DFT results

Q: What does PET-MAD-S 1.6 (machine-learned potential) give for ordered Sc0.5In1.5ZnN (Amm2, No. 38) (remark: doubtful: the cell and its end members may not have kept one structure)?
A: The ΔE_mix vs. Cmcm Sc2ZnN and Cmcm In2ZnN is -79.57 meV/atom.

Task: estimate the DFT (PBEsol) result for Sc3InZn2N2 (Amm2) (remark: doubtful: the cell and its end members may not have kept one structure).
Answer: ΔE_mix vs. Cmcm Sc2ZnN and Cmcm In2ZnN -73.22 meV/atom